Simulation summary

crystal; space group; theory; E_form [eV atom⁻¹]
Ni2S4V; C2/m; r2SCAN; -0.71
TiMnSb4; I422; r2SCAN; -0.21
Br3RbYb; Pnma; PBE; -1.88
defect chalcopyrite Ga2HgTe4; -; HSEsol; -0.39